compound & space group & case & theory & remark & result \\
\hline
TiTaC2 & P4/mmm & (110) surface, 13.3 Å film & LDA (VWN) & - & average DOS within approximately ±0.2 eV of the Fermi level 0.314 states/eV per atom \\
LiH & Fm-3m & (001) surface, 4.0 Å film & r2SCAN meta-GGA & - & EA 1.54 eV \\
ScCrC2 & P63/mmc & (11-20) surface, 4.9 Å film & DFT (PBE) & doubtful & specific surface energy 2.53 J m⁻² \\
ZrGe2Si3N8 & Pm & - & DFT (PBEsol) & - & direction-averaged hole mass mh (harmonic mean) 1.211 m_0 \\